Simulation summary

Compound & Symmetry & Theory & Elastic constant C$_{33}$ [GPa] & Elastic constant C$_{44}$ [GPa] & ν$_{H}$ & Longitudinal sound speed in the polycrystalline material [km s⁻¹] & S-wave velocity of the polycrystalline material [km s⁻¹] & θ$_{D}$ from elastic constants [K] \\
\hline
Ti$_{5}$VC$_{6}$ & P$\bar{3}$m1 & PBEsol & 521.8 & 209.9 & 0.210 & 10.24 & 6.209 & 958.6 \\
KGeO$_{6}$I & P312 & HSE06 & 53.98 & 15.25 & 0.279 & 5.055 & 2.798 & 378.1 \\